Calculated properties

orthorhombic YScAlN3 in Imm2, no. 44, (001) biaxial strain, ε = +2.4%; mBJ (remark: doubtful); electron effective mass 0.43 m_e
orthorhombic Na4TiP2O9 in Cmme, no. 67, under uniaxial strain of +2% in the [001] direction; DFT (PBEsol) (remark: without LO-TO splitting); highest zone-center phonon 1149 cm-1
tetragonal yttrium oxyselenide (Y2O2Se) in I4/mmm, no. 139, at 1.5 GPa; WC; theoretical band gap 2.17 eV
cubic Rb2KInF6 in Fm-3m, no. 225; PBE0@PBE; theoretical smallest direct gap 8.578 eV
MnOsSn in P63/mmc; SevenNet-0 (machine-learned potential); lowest optical phonon at the zone centre (negative if imaginary) -79.66 cm⁻¹
rhombohedral Bi3SbTe6 in R3m, no. 160, (0001) biaxial strain, ε = -2.4%; PBE+D3(BJ) (remark: doubtful: the gap is so narrow that the bands may be inverted); hole mass (harmonic mean over directions) 0.056 m_e
hexagonal LuAuGe in P6_3mc, no. 186, cell parameters taken from ScAuGe; DFT (PBEsol); mean distance to the nearest neighbour 2.656 Å; mean distance from the Lu site to its 14 nearest neighbours 3.074 Å
L12 PtFe3 in Pm-3m, no. 221; EAM (force field); longitudinal speed of sound in a polycrystal 4.051 km/s; transverse speed of sound in a polycrystal 1.690 km/s; elastic Debye temperature 249.0 K
tetragonal NaMgAs in P4/nmm, no. 129, under uniaxial strain of -1.5% in the [001] direction; DFT (PBE) (remark: doubtful); mean electronic relative permittivity 8.404
NbSiC2 in P3m1; MACE-MPA-0 (machine-learned potential) (remark: without LO-TO splitting); highest zone-center phonon 680 cm-1
cubic BaMn3Ni4O12 in Im-3, no. 204; PBE+U; lattice constant a 7.480 Å
BiSbSe3, two-dimensional (2D) nanosheet, uniaxial strain εxx = +1%, x ∥ shortest lattice vector; PET-OMAD-S (machine-learned potential); energy relative to the unstrained cell 0.431 meV/atom; uniaxial stress, positive in tension 0.470 N/m